Q: What does r2SCAN give for a (201̄)-oriented surface of monoclinic GaCr₅Se₈ (C2/m)?
A: The E_vac − E_VBM is 5.0 eV.

Q: What does r2SCAN give for a (100)-oriented surface of tetragonal CaSO₄ (I4₁/amd)?
A: The E_vac − E_VBM is 7.7 eV.

Task: estimate the r2SCAN result for a (001)-oriented surface of monoclinic Cs₄Hg₃ZnGa₄Te₁₂ (C2/c).
Answer: E_vac − E_VBM 4.3 eV

Q: What does r2SCAN+rVV10 give for the (001) surface of BiInS3 (Pnma)?
A: The E_vac − E_VBM is 6.2 eV.

Q: What does r2SCAN+rVV10 give for the (111) surface of SrY2Te4 (P2/m)?
A: The E_vac − E_VBM is 5.2 eV.

Q: What does r2SCAN+rVV10 give for a (123̄2)-oriented surface of trigonal Na₆LiSc₁₄As₇S₁₄ (P3̄)?
A: The E_vac − E_VBM is 4.5 eV.

Task: estimate the r2SCAN result for the (0001) surface of HfW2O8 (P-3m1).
Answer: E_vac − E_VBM 9.4 eV

Q: What does r2SCAN give for a (001)-oriented surface of monoclinic Rb₂Si₄O₉ (C2/m)?
A: The E_vac − E_VBM is 5.1 eV.

Q: What does r2SCAN+rVV10 give for a (010)-oriented surface of orthorhombic PtGeSe (Pca2₁)?
A: The E_vac − E_VBM is 5.6 eV.

Task: estimate the r2SCAN+rVV10 result for a (001)-oriented surface of orthorhombic PbPtS₃ (Pnma).
Answer: E_vac − E_VBM 4.9 eV

Q: What does r2SCAN give for a (100)-oriented surface of monoclinic Ra₂BaNb₂O₈ (C2/c)?
A: The E_vac − E_VBM is 4.5 eV.

Task: estimate the r2SCAN+rVV10 result for a (010)-oriented surface of orthorhombic ZnSnO₂ (Pca2₁).
Answer: E_vac − E_VBM 5.6 eV

Task: estimate the r2SCAN+rVV10 result for a (0001)-oriented surface of trigonal PbSi₂Se₂ (P3̄m1).
Answer: E_vac − E_VBM 3.8 eV

Task: estimate the r2SCAN+rVV10 result for the (001) surface of K2ZnV2O7 (P42/mnm).
Answer: E_vac − E_VBM 4.5 eV

Q: What does r2SCAN+rVV10 give for a (0001)-oriented surface of rhombohedral BiSiTe₃ (R3̄)?
A: The E_vac − E_VBM is 5.3 eV.

Q: What does r2SCAN give for a (001)-oriented surface of monoclinic TlV₃O₈ (P2₁/m)?
A: The E_vac − E_VBM is 6.8 eV.